Simulation summary

Within r²SCAN, orthorhombic Pd7Zr3 (Pmmm, orthorhombic) (spin-restricted) is found to have a volume of 16 Å3/atom.
Within r²SCAN, CaOs2B2 (Fddd) is found to have a formation energy from the elements of -0.3 eV/atom.
cubic CaIrSi (P2_13, cubic) was studied in r²SCAN, where its ρ equals 6.84 g cm⁻³, its atomisation energy per atom equals 5.42 eV/atom and its DOS at the Fermi level equals 0.65 per eV per atom.
the H–Si(NH)–O–Si(O)–OCH3 dimer under +2% strain was studied in PBE, where its destabilization energy from strain and crowding equals 1.19 eV per dimer and its IE equals 3.94 eV.